Relaxed structures from a DFT study of N on O's site near the interface of Al2O3 on Al0.25Ga0.75N(0001)

They can include metastable forms and reference structures, such as a clean host or a free molecule. Learned potentials proposed many of the starting structures, and made any amorphous part.

A periodic cell (Al71Ga56H4N76O78, charge +2, net moment 1 μB), relaxed in r2SCAN:
285
Lattice="11.4785 0 0 -0.4415 11.47 0 -0.3357 -0.4538 23.5157" pbc="T T T"
N 3.474 0.868 0.029
N 5.546 3.171 0.028
N 2.501 3.999 0.136
N 10.923 4.789 0.146
N 7.804 5.485 0.053
N 0.78 10.072 0.068
N 0.341 1.674 0.199
N 8.705 2.397 0.161
N 4.683 6.281 0.2
N 6.892 8.588 0.176
N 6.519 0.158 0.314
N 1.712 7.072 0.288
N 10.006 7.836 0.341
N 3.924 9.316 0.257
N 9.091 10.915 0.327
Al 5.157 1.444 0.738
Ga 2.167 2.169 0.734
Ga 7.328 3.71 0.699
Ga 10.463 2.991 0.769
Ga 4.296 4.458 0.78
Ga 1.2 5.251 0.832
Ga 9.538 5.993 0.828
Ga 6.511 6.761 0.784
Ga 2.546 10.609 0.779
Ga 10.938 11.33 0.808
Al 8.267 0.714 0.887
Al 3.463 7.565 0.861
Ga 0.33 8.338 0.864
Ga 8.638 9.092 0.912
Al 5.644 9.832 0.863
N 5.176 1.388 2.674
N 2.161 2.159 2.703
N 10.521 2.958 2.713
N 7.397 3.72 2.686
N 4.321 4.483 2.729
N 6.522 6.79 2.734
N 3.402 7.55 2.741
N 5.66 9.885 2.746
N 2.555 10.658 2.731
N 10.953 11.361 2.746
N 8.242 0.676 2.76
N 1.243 5.295 2.774
N 9.609 6.003 2.771
N 0.394 8.295 2.798
N 8.724 9.084 2.821
Al 6.509 0.175 3.342
Al 3.452 0.923 3.342
Ga 5.643 3.186 3.328
Ga 2.557 3.965 3.349
Ga 0.377 1.685 3.355
Ga 8.738 2.466 3.352
Ga 10.954 4.737 3.386
Ga 7.831 5.495 3.365
Ga 4.756 6.275 3.363
Al 1.69 7.038 3.382
Ga 10.071 7.798 3.386
Ga 6.952 8.573 3.407
Ga 3.875 9.353 3.357
Ga 0.812 10.105 3.399
Ga 9.169 10.886 3.391
N 6.552 0.171 5.24
N 3.44 0.889 5.26
N 0.354 1.709 5.312
N 8.813 2.467 5.305
N 5.677 3.209 5.284
N 2.585 3.967 5.299
N 10.963 4.695 5.347
N 7.841 5.537 5.317
N 4.824 6.305 5.321
N 1.702 7.029 5.275
N 10.069 7.829 5.338
N 3.87 9.375 5.306
N 0.86 10.115 5.343
N 9.205 10.833 5.34
N 7.018 8.554 5.355
Ga 8.319 0.672 5.916
Ga 5.214 1.423 5.901
Ga 2.14 2.186 5.944
Al 10.538 2.938 5.929
Ga 7.452 3.722 5.912
Ga 4.357 4.497 5.903
Ga 1.27 5.248 5.935
Ga 9.641 6.015 5.917
Al 6.562 6.801 5.907
Ga 3.462 7.572 5.927
Ga 0.389 8.316 5.93
Al 8.768 9.081 5.917
Ga 5.665 9.861 5.909
Al 2.587 10.623 5.923
Ga -0.053 -0.096 5.951
N 10.556 2.873 7.835
N 6.589 6.809 7.796
N 8.811 9.096 7.813
N 2.627 10.601 7.826
N 0.006 -0.07 7.913
N 8.346 0.697 7.876
N 5.231 1.444 7.854
N 2.131 2.23 7.935
N 7.505 3.691 7.868
N 4.337 4.488 7.855
N 1.336 5.219 7.908
N 9.686 5.997 7.871
N 3.486 7.614 7.891
N 0.424 8.301 7.885
N 5.641 9.871 7.857
Ga 5.705 3.23 8.443
Ga 11.011 4.678 8.43
Ga 7.887 5.516 8.44
Ga 4.823 6.295 8.419
Ga 7.022 8.623 8.424
Ga 6.57 0.182 8.49
Ga 3.474 0.912 8.492
Al 0.403 1.672 8.507
Al 8.81 2.434 8.454
Al 2.641 3.975 8.496
Ga 1.737 7.029 8.523
Ga 10.126 7.804 8.456
Al 3.92 9.375 8.468
Ga 0.875 10.082 8.526
Ga 9.254 10.882 8.484
N 4.859 6.281 10.347
N 6.551 0.2 10.45
N 8.853 2.447 10.351
N 5.717 3.274 10.392
N 11.019 4.619 10.379
N 7.888 5.548 10.405
N 10.158 7.771 10.417
N 7.023 8.721 10.361
N 3.937 9.418 10.368
N 9.297 10.878 10.438
N 3.482 0.882 10.472
N 0.41 1.66 10.457
N 2.735 3.996 10.45
N 1.763 6.994 10.539
N 0.935 10.03 10.505
Ga 7.52 3.72 10.94
Ga 9.708 5.961 10.874
Ga 5.241 1.509 11.007
Ga 2.194 2.201 10.99
Al 10.55 2.885 10.994
Al 4.498 4.561 10.987
Ga 1.287 5.173 10.983
Ga 6.594 6.901 10.951
Ga 3.579 7.605 10.953
Ga 8.834 9.101 10.971
Al 5.671 9.923 11.002
Ga 0.025 -0.177 11.129
Ga 8.357 0.665 11.085
Al 2.639 10.598 11.104
Ga 0.421 8.248 11.15
H 8.351 0.6 12.622
O 9.666 5.465 12.7
O 6.646 7.514 12.693
O 4.003 7.551 12.747
O 4.929 2.041 12.849
O 10.564 2.787 12.823
O 7.531 3.429 12.816
O 4.918 4.77 12.758
O 9.21 8.954 12.819
O 5.388 10.004 12.754
O 0.937 4.948 12.882
O 2.65 10.819 12.903
O 2.052 2.352 12.953
O -0.164 10.812 12.965
O 0.289 7.89 13.108
N 8.667 6.009 13.413
Al 0.658 3.296 13.573
Al 5.863 3.422 13.639
Al 8.155 7.805 13.594
Al 4.221 6.101 13.721
Al 5.374 8.4 13.696
Al 9.014 3.02 13.794
Al 3.512 2.135 13.942
Al 0.969 6.42 13.863
Al 10.7 9.329 13.88
Al 4.213 10.804 13.865
Al 1.668 -0.244 14.154
O 2.651 6.168 14.486
O 8.797 1.439 14.649
O 5.625 0.474 14.848
O 6.996 8.65 14.799
O 4.253 3.484 14.876
O 5.276 6.828 14.877
O 4.248 9.346 14.888
O 3.197 0.684 14.969
O 0.511 0.863 15.046
O 9.719 4.138 15.037
O 9.434 7.529 15.139
O 0.751 9.737 15.108
O 9.522 10.232 15.094
Al 10.229 0.498 15.234
O 6.877 3.058 15.151
Al 8.979 5.75 15.24
O 0.818 3.376 15.324
Al 7.14 1.167 15.442
O 0.515 6.08 15.621
Al 8.042 9.632 15.872
Al -0.344 4.548 16.149
O 7.39 5.746 16.06
Al 6.488 7.335 16.11
Al 2.223 6.336 16.183
Al 4.547 0.79 16.38
O 7.327 11.119 16.408
Al 0.592 1.939 16.58
Al 4.105 3.861 16.61
Al 7.097 4.047 16.596
Al 3.929 9.032 16.564
O 2.362 8.052 16.661
O 10.357 1.293 16.786
Al 0.927 9.198 16.76
O 9.831 5.758 16.944
O 6.183 1.444 17.047
Al 9.563 7.548 17.035
O 7.919 8.291 17.06
O 3.732 2.241 17.171
O 2.961 5.123 17.204
O 5.204 7.947 17.232
O 10.787 8.783 17.342
O 3.929 10.682 17.293
O 5.609 4.34 17.442
O -0.179 3.451 17.535
O 8.485 3.705 17.644
Al 7.146 0.331 17.947
O 1.482 1.33 18.031
Al 9.608 2.373 17.951
O 1.523 9.827 18.341
Al 9.009 5.256 18.618
O 8.473 1.143 18.657
Al 3.223 2.219 18.881
O 9.625 7.179 18.931
Al 4.976 7.581 18.961
Al 10.235 9.255 19.04
Al 1.495 -0.079 19.133
O 5.871 10.719 19.067
O 2.055 3.604 19.213
Al 2.767 5.262 19.24
O 1.504 6.575 19.18
O 3.657 8.738 19.214
O 8.638 10.061 19.205
Al 4.053 10.573 19.23
O -0.665 10.951 19.204
Al 5.718 4.546 19.279
O 4.474 5.928 19.277
Al 0.232 3.401 19.358
O 3.355 0.505 19.493
O 10.536 2.089 19.474
O 10.586 4.877 19.479
Al 1.871 8.382 19.503
Al 9.814 0.416 19.591
O 4.704 3.113 19.633
O 7.442 5.102 19.561
Al 7.067 9.591 19.7
Al -0.294 6.607 19.755
O 6.432 8.002 19.778
O 0.075 8.448 19.976
O 1.551 -0.381 21.035
O 6.684 2.009 21.231
O 0.489 3.555 21.222
O 2.921 5.09 21.171
O 3.945 10.505 21.189
O 9.256 0.535 21.301
O 5.71 4.697 21.344
O 2.014 8.533 21.326
O 3.302 2.182 21.458
Al 5.161 2.791 21.484
O 8.896 3.776 21.47
Al 7.54 5.04 21.544
O 10.755 6.288 21.487
O 7.191 9.665 21.472
Al 3.134 0.351 21.584
O 7.964 6.834 21.59
O 4.77 7.55 21.567
O 9.965 9.189 21.61
Al 0.442 9.492 21.657
Al 8.299 2.042 21.792
Al 2.176 3.565 21.78
Al 10.544 4.464 21.777
Al 6.574 7.989 21.754
Al 4.375 5.82 21.862
Al 3.622 8.906 21.918
Al 9.56 7.463 22.043
Al 8.695 10.393 22.029
H -0.001 1.199 22.693
H 6.213 -0.315 22.804
H 1.349 6.634 22.784

A periodic cell (Al71Ga56H4N76O78, charge +3, net moment 2 μB), relaxed in r2SCAN:
285
Lattice="11.4785 0 0 -0.4415 11.47 0 -0.3357 -0.4538 23.5157" pbc="T T T"
N 3.478 0.884 0.024
N 5.557 3.18 0.045
N 2.512 4.002 0.121
N 10.935 4.793 0.137
N 7.82 5.492 0.075
N 0.785 10.086 0.07
N 0.344 1.682 0.205
N 8.713 2.405 0.177
N 4.69 6.29 0.204
N 6.899 8.594 0.187
N 6.525 0.168 0.321
N 1.721 7.083 0.288
N 10.019 7.845 0.347
N 3.93 9.332 0.253
N 9.094 10.922 0.33
Al 5.162 1.451 0.736
Ga 2.17 2.178 0.728
Ga 7.336 3.719 0.705
Ga 10.469 3.003 0.77
Ga 4.3 4.472 0.774
Ga 1.21 5.26 0.816
Ga 9.554 6.004 0.824
Ga 6.518 6.771 0.784
Ga 2.551 10.622 0.769
Ga 10.939 11.337 0.807
Al 8.272 0.72 0.893
Al 3.473 7.581 0.854
Ga 0.339 8.351 0.861
Ga 8.645 9.098 0.909
Al 5.65 9.841 0.86
N 5.182 1.392 2.68
N 2.162 2.167 2.704
N 10.525 2.968 2.721
N 7.404 3.725 2.698
N 4.326 4.49 2.73
N 6.533 6.797 2.74
N 3.412 7.559 2.741
N 2.562 10.665 2.73
N 8.251 0.681 2.771
N 1.251 5.304 2.766
N 9.621 6.012 2.775
N 0.403 8.305 2.801
N 8.732 9.091 2.825
N 5.669 9.89 2.751
N 10.957 11.369 2.753
Al 6.516 0.179 3.35
Al 3.457 0.928 3.344
Ga 5.647 3.185 3.33
Ga 2.56 3.968 3.349
Ga 0.381 1.691 3.364
Ga 8.748 2.468 3.366
Ga 10.967 4.742 3.391
Ga 7.843 5.5 3.368
Ga 4.765 6.282 3.362
Al 1.7 7.046 3.385
Ga 10.083 7.809 3.391
Ga 6.963 8.58 3.414
Ga 3.884 9.362 3.359
Ga 0.822 10.113 3.403
Ga 9.178 10.89 3.402
N 6.557 0.176 5.25
N 3.442 0.896 5.261
N 0.352 1.717 5.323
N 8.818 2.474 5.322
N 5.68 3.212 5.286
N 2.583 3.975 5.297
N 10.968 4.705 5.348
N 7.85 5.543 5.319
N 4.832 6.313 5.319
N 1.705 7.038 5.281
N 10.074 7.839 5.342
N 3.878 9.384 5.31
N 0.862 10.123 5.349
N 7.026 8.562 5.364
N 9.208 10.838 5.355
Ga 8.321 0.678 5.933
Ga 5.214 1.426 5.908
Ga 2.14 2.193 5.95
Ga 7.452 3.735 5.922
Ga 4.355 4.509 5.898
Ga 9.646 6.03 5.925
Al 6.569 6.81 5.916
Ga 3.466 7.583 5.932
Ga 0.388 8.326 5.948
Al 8.773 9.086 5.942
Ga 5.672 9.867 5.925
Al 2.589 10.63 5.931
Ga -0.053 -0.088 5.968
Al 10.543 2.957 5.953
Ga 1.267 5.261 5.952
N 4.332 4.493 7.838
N 6.601 6.808 7.803
N 8.818 9.096 7.844
N 2.631 10.603 7.83
N 0.003 -0.061 7.929
N 8.35 0.704 7.896
N 5.232 1.441 7.859
N 2.13 2.231 7.931
N 10.56 2.902 7.865
N 7.501 3.703 7.876
N 1.327 5.231 7.92
N 9.689 6.014 7.866
N 3.497 7.621 7.889
N 0.419 8.31 7.899
N 5.654 9.874 7.877
Ga 5.692 3.234 8.435
Ga 4.831 6.293 8.418
Ga 6.575 0.188 8.51
Ga 3.471 0.914 8.502
Al 0.403 1.684 8.52
Al 8.809 2.448 8.46
Al 2.636 3.978 8.49
Ga 10.996 4.723 8.484
Ga 7.913 5.526 8.462
Ga 1.746 7.044 8.533
Ga 10.133 7.793 8.512
Ga 7.03 8.613 8.454
Al 3.925 9.381 8.481
Ga 0.88 10.088 8.545
Ga 9.256 10.883 8.51
N 4.868 6.27 10.335
N 8.843 2.477 10.36
N 5.684 3.27 10.373
N 2.728 3.992 10.415
N 10.995 4.693 10.443
N 7.915 5.543 10.419
N 7.026 8.691 10.397
N 3.945 9.428 10.379
N 6.553 0.203 10.489
N 3.472 0.884 10.474
N 0.397 1.681 10.468
N 1.783 7.021 10.523
N 10.163 7.755 10.468
N 0.94 10.044 10.515
N 9.294 10.88 10.478
Ga 7.466 3.731 10.897
Ga 5.221 1.514 11.026
Ga 2.192 2.213 10.998
Al 10.554 2.93 10.964
Al 4.468 4.56 10.989
Ga 1.32 5.203 10.979
Ga 6.601 6.861 10.966
Ga 3.595 7.605 10.953
Ga 8.839 9.09 11.01
Al 5.687 9.903 11.001
Ga 0.036 -0.165 11.147
Ga 8.365 0.691 11.098
Ga 9.67 5.985 11.111
Al 2.643 10.606 11.125
Ga 0.44 8.259 11.187
O 4.108 7.515 12.713
O 4.913 2.047 12.845
O 10.534 3.028 12.783
O 7.449 3.562 12.786
O 4.829 4.753 12.752
O 1.173 4.951 12.832
O 6.823 7.266 12.753
O 9.23 8.93 12.84
O 5.492 9.892 12.755
O 2.032 2.317 12.945
O 2.702 10.823 12.931
O -0.147 10.828 12.97
N 9.279 5.753 13.124
O 0.343 7.954 13.107
H 8.493 0.86 13.407
Al 0.694 3.368 13.523
Al 9.062 3.784 13.51
Al 8.29 7.695 13.632
Al 5.805 3.434 13.653
Al 4.129 6.077 13.734
Al 5.476 8.271 13.697
Al 4.271 10.649 13.823
Al 0.806 6.377 13.92
Al 10.743 9.338 13.888
Al 3.495 2.108 13.952
O 10.538 5.73 13.969
Al 1.663 -0.21 14.203
O 8.627 1.101 14.369
O 2.58 6.25 14.498
O 5.496 0.413 14.813
O 7.007 8.58 14.775
O 4.225 3.482 14.872
O 5.251 6.751 14.872
O 4.292 9.244 14.87
O 0.425 0.86 15.012
O 3.059 0.765 15.05
O 6.804 2.943 15.134
O 9.365 7.59 15.144
O 0.76 9.756 15.134
O 9.533 10.194 15.102
Al 10.171 0.464 15.16
O 9.381 4 15.234
Al 9.134 5.803 15.214
O 0.69 3.389 15.265
Al 7.008 1.095 15.411
O 0.567 6.059 15.81
Al 8.038 9.577 15.849
O 7.45 5.752 15.852
Al 6.485 7.281 16.081
Al -0.382 4.547 16.167
Al 2.255 6.336 16.22
Al 4.438 0.761 16.385
Al 7.248 4.056 16.448
O 7.287 11.069 16.368
Al 0.495 1.935 16.516
Al 3.938 8.99 16.546
O 10.169 1.406 16.619
Al 4.184 3.857 16.614
O 2.374 8.056 16.701
Al 0.933 9.189 16.78
O 9.817 5.779 16.949
O 6.103 1.343 17.023
Al 9.536 7.555 17.085
O 7.888 8.265 17.08
O 3.739 2.265 17.212
O 3.042 5.122 17.227
O 5.21 7.905 17.223
O 3.879 10.636 17.275
O 5.739 4.354 17.365
O 10.775 8.78 17.357
O -0.195 3.435 17.53
O 8.455 3.733 17.724
Al 7.12 0.281 17.913
O 1.368 1.262 17.919
Al 9.55 2.374 17.94
O 1.515 9.818 18.37
O 8.443 1.105 18.631
Al 9.02 5.253 18.655
Al 3.332 2.259 18.936
O 9.626 7.156 18.956
Al 4.991 7.569 18.955
O 5.847 10.686 19.049
Al 1.473 -0.059 19.091
Al 10.241 9.258 19.058
O 2.08 3.571 19.225
Al 5.79 4.556 19.198
Al 2.796 5.249 19.216
O 1.524 6.561 19.194
O 3.666 8.716 19.235
O 8.631 10.044 19.22
Al 4.023 10.556 19.201
O -0.681 10.95 19.225
Al 0.24 3.361 19.332
O 4.519 5.907 19.284
O 10.503 2.075 19.445
O 3.335 0.523 19.455
O 10.606 4.858 19.5
Al 1.877 8.371 19.508
Al 9.786 0.406 19.586
O 4.79 3.137 19.623
O 7.46 5.136 19.607
Al 7.054 9.586 19.703
Al -0.272 6.596 19.76
O 6.436 7.991 19.794
O 0.075 8.435 19.985
O 1.548 -0.359 21.03
O 0.493 3.514 21.215
O 2.938 5.085 21.163
O 3.932 10.519 21.17
O 9.254 0.539 21.306
O 6.689 1.987 21.266
O 2.012 8.543 21.335
O 3.343 2.195 21.425
O 5.729 4.693 21.397
Al 5.197 2.824 21.487
O 8.897 3.775 21.482
O 10.768 6.283 21.496
O 7.182 9.673 21.479
Al 3.135 0.362 21.564
Al 7.546 5.052 21.551
O 7.974 6.844 21.618
O 4.775 7.554 21.585
O 9.97 9.197 21.618
Al 0.447 9.511 21.646
Al 2.187 3.562 21.75
Al 10.556 4.456 21.746
Al 8.31 2.044 21.799
Al 6.578 7.991 21.753
Al 4.39 5.82 21.852
Al 3.627 8.916 21.902
Al 9.577 7.467 22.041
Al 8.693 10.395 22.025
H 0 1.208 22.699
H 6.224 -0.302 22.81
H 1.357 6.653 22.783

A periodic cell (Al71Ga56H4N76O78, charge +3, net moment 2 μB), relaxed in r2SCAN:
285
Lattice="11.4785 0 0 -0.4415 11.47 0 -0.3357 -0.4538 23.5157" pbc="T T T"
N 3.471 0.867 0.033
N 5.545 3.17 0.029
N 2.501 3.998 0.142
N 7.803 5.484 0.058
N 0.778 10.072 0.072
N 0.341 1.673 0.203
N 8.704 2.396 0.165
N 10.922 4.787 0.155
N 4.682 6.281 0.204
N 6.891 8.586 0.178
N 6.519 0.157 0.316
N 1.711 7.071 0.293
N 10.005 7.834 0.343
N 3.921 9.314 0.259
N 9.091 10.914 0.335
Al 5.157 1.442 0.74
Ga 2.165 2.168 0.739
Ga 7.328 3.708 0.704
Ga 10.462 2.988 0.775
Ga 4.296 4.457 0.784
Ga 1.201 5.251 0.839
Ga 9.537 5.992 0.833
Ga 6.511 6.761 0.788
Ga 2.545 10.608 0.783
Ga 10.938 11.33 0.813
Al 8.265 0.713 0.891
Al 3.462 7.564 0.865
Ga 0.329 8.336 0.867
Ga 8.637 9.09 0.916
Al 5.642 9.831 0.864
N 5.177 1.387 2.676
N 2.162 2.159 2.707
N 10.522 2.957 2.72
N 7.398 3.72 2.69
N 4.323 4.482 2.732
N 6.523 6.79 2.739
N 3.404 7.549 2.744
N 5.661 9.884 2.748
N 2.557 10.657 2.734
N 8.243 0.675 2.764
N 1.244 5.294 2.78
N 9.609 6.003 2.778
N 0.394 8.294 2.803
N 8.725 9.083 2.826
N 10.954 11.361 2.751
Al 6.509 0.174 3.343
Al 3.453 0.922 3.343
Ga 5.643 3.184 3.329
Ga 2.559 3.963 3.35
Ga 0.379 1.684 3.356
Ga 8.739 2.465 3.353
Ga 10.955 4.736 3.388
Ga 7.831 5.495 3.367
Ga 4.757 6.274 3.364
Al 1.692 7.038 3.383
Ga 10.072 7.798 3.389
Ga 6.952 8.573 3.408
Ga 3.877 9.353 3.358
Ga 0.814 10.105 3.398
Ga 9.171 10.886 3.39
N 6.553 0.169 5.243
N 3.443 0.889 5.263
N 0.357 1.707 5.315
N 8.814 2.465 5.309
N 5.678 3.208 5.287
N 2.589 3.966 5.302
N 7.844 5.537 5.324
N 4.828 6.304 5.325
N 1.708 7.029 5.278
N 10.071 7.829 5.347
N 3.874 9.374 5.311
N 0.863 10.117 5.344
N 9.207 10.833 5.342
N 10.965 4.696 5.354
N 7.019 8.554 5.358
Ga -0.051 -0.096 5.949
Ga 8.32 0.669 5.913
Ga 5.216 1.422 5.899
Ga 2.143 2.186 5.942
Al 10.541 2.936 5.923
Ga 7.452 3.72 5.906
Ga 4.36 4.497 5.901
Ga 1.276 5.248 5.928
Ga 9.643 6.015 5.914
Al 6.564 6.803 5.906
Ga 3.467 7.572 5.927
Ga 0.397 8.318 5.922
Al 8.766 9.084 5.913
Ga 5.668 9.86 5.911
Al 2.59 10.623 5.921
N 10.56 2.87 7.833
N 6.594 6.81 7.801
N 8.807 9.101 7.814
N 2.633 10.601 7.827
N 0.008 -0.07 7.916
N 8.348 0.695 7.877
N 5.234 1.442 7.856
N 2.135 2.231 7.938
N 7.506 3.69 7.869
N 4.342 4.489 7.859
N 1.344 5.22 7.909
N 9.69 5.999 7.886
N 3.494 7.613 7.897
N 0.436 8.305 7.88
N 5.647 9.868 7.865
Al 8.811 2.432 8.442
Ga 5.705 3.226 8.437
Ga 11.025 4.67 8.403
Ga 7.882 5.511 8.422
Ga 4.829 6.294 8.419
Ga 10.136 7.823 8.424
Ga 7.023 8.621 8.429
Ga 6.573 0.182 8.488
Ga 3.477 0.912 8.489
Al 0.407 1.671 8.501
Al 2.647 3.975 8.492
Ga 1.745 7.031 8.515
Al 3.924 9.377 8.468
Ga 0.882 10.086 8.52
Ga 9.255 10.884 8.482
N 8.854 2.444 10.338
N 5.718 3.271 10.391
N 11.026 4.619 10.372
N 7.898 5.539 10.414
N 4.877 6.279 10.353
N 10.175 7.789 10.394
N 7.026 8.712 10.379
N 3.941 9.42 10.373
N 9.298 10.874 10.444
N 6.555 0.199 10.455
N 3.483 0.883 10.472
N 0.41 1.667 10.458
N 2.738 4 10.454
N 1.774 6.996 10.541
N 0.94 10.037 10.505
Ga 9.728 5.974 10.727
Ga 7.519 3.701 10.926
Ga 3.592 7.605 10.947
Ga 5.241 1.506 11.005
Ga 2.196 2.204 10.986
Al 10.544 2.883 10.978
Al 4.504 4.56 10.986
Ga 1.298 5.179 10.978
Ga 6.605 6.9 10.969
Ga 8.839 9.097 10.971
Al 5.674 9.923 11
Ga 0.03 -0.171 11.118
Ga 8.36 0.665 11.078
Ga 0.439 8.257 11.137
Al 2.644 10.602 11.106
H 8.368 0.636 12.617
N 9.669 5.774 12.746
O 4.053 7.536 12.734
O 6.735 7.469 12.742
O 10.527 2.835 12.811
O 7.538 3.43 12.811
O 4.928 4.763 12.759
O 9.246 8.913 12.823
O 5.413 9.98 12.758
O 4.929 2.034 12.851
O 0.902 4.963 12.878
O 2.664 10.822 12.908
O 2.044 2.362 12.952
O -0.157 10.835 12.962
O 0.31 7.907 13.107
O 8.576 5.917 13.378
Al 0.644 3.301 13.56
Al 5.862 3.409 13.637
Al 4.229 6.09 13.723
Al 8.165 7.881 13.693
Al 5.388 8.386 13.706
Al 8.976 2.947 13.808
Al 3.509 2.139 13.941
Al 0.98 6.434 13.861
Al 10.74 9.355 13.862
Al 4.229 10.783 13.861
Al 1.68 -0.227 14.161
O 2.655 6.17 14.478
O 8.796 1.389 14.666
O 6.979 8.688 14.832
O 5.616 0.459 14.857
O 4.266 3.481 14.88
O 5.281 6.832 14.874
O 4.246 9.333 14.887
O 3.178 0.703 14.978
O 9.704 4.168 14.968
O 0.498 0.854 15.055
O 6.904 3.033 15.134
O 9.37 7.454 15.096
O 0.745 9.745 15.103
O 9.508 10.194 15.108
Al 10.23 0.462 15.262
O 0.795 3.371 15.308
Al 8.961 5.728 15.29
Al 7.128 1.143 15.459
O 0.509 6.085 15.612
Al 8.023 9.645 15.932
O 7.357 5.706 16.002
Al -0.34 4.544 16.135
Al 6.47 7.32 16.126
Al 2.222 6.34 16.181
Al 4.528 0.792 16.384
O 7.316 11.127 16.452
Al 0.583 1.932 16.585
Al 4.093 3.86 16.616
Al 7.075 4.008 16.601
Al 3.923 9.033 16.569
O 2.353 8.056 16.651
O 10.347 1.279 16.799
Al 0.92 9.2 16.758
O 9.819 5.746 16.931
O 6.174 1.462 17.048
Al 9.557 7.531 17.062
O 7.914 8.251 17.055
O 3.722 2.242 17.177
O 2.954 5.124 17.194
O 5.195 7.941 17.238
O 10.769 8.777 17.326
O 3.924 10.684 17.294
O 5.601 4.34 17.442
O -0.19 3.447 17.521
O 8.485 3.703 17.625
Al 7.124 0.362 17.982
O 1.471 1.328 18.031
Al 9.607 2.372 17.958
O 1.507 9.826 18.336
Al 9.005 5.242 18.636
O 8.464 1.16 18.678
Al 3.224 2.221 18.893
O 9.618 7.156 18.921
Al 4.967 7.582 18.975
Al 10.233 9.266 19.04
Al 1.49 -0.076 19.136
O 5.859 10.732 19.084
O 2.052 3.607 19.205
O 1.5 6.574 19.178
O 3.646 8.741 19.207
O 8.627 10.057 19.181
Al 4.042 10.573 19.242
O -0.672 10.955 19.203
Al 5.712 4.546 19.289
Al 2.762 5.263 19.252
O 4.468 5.925 19.274
Al 0.235 3.401 19.359
O 3.345 0.504 19.491
O 10.539 2.091 19.475
O 10.591 4.872 19.463
Al 1.861 8.381 19.504
Al 9.811 0.422 19.598
O 4.705 3.108 19.636
O 7.438 5.093 19.558
Al 7.061 9.602 19.711
Al -0.295 6.6 19.756
O 6.429 8.01 19.775
O 0.063 8.441 19.965
O 1.543 -0.383 21.035
O 6.684 2.008 21.231
O 0.489 3.559 21.222
O 2.92 5.087 21.173
O 3.933 10.502 21.19
O 9.254 0.531 21.304
O 5.708 4.699 21.343
O 2.004 8.532 21.325
O 3.295 2.181 21.455
Al 5.16 2.788 21.491
O 8.897 3.776 21.47
O 10.746 6.28 21.483
O 7.194 9.666 21.477
Al 3.125 0.35 21.592
Al 7.538 5.038 21.556
O 7.96 6.833 21.587
O 4.764 7.549 21.56
O 9.963 9.188 21.606
Al 0.436 9.493 21.664
Al 8.298 2.041 21.797
Al 2.173 3.564 21.789
Al 10.544 4.459 21.793
Al 6.572 7.989 21.758
Al 4.373 5.82 21.869
Al 3.612 8.903 21.922
Al 9.556 7.46 22.046
Al 8.697 10.393 22.039
H -0.002 1.198 22.698
H 6.214 -0.316 22.806
H 1.348 6.632 22.788
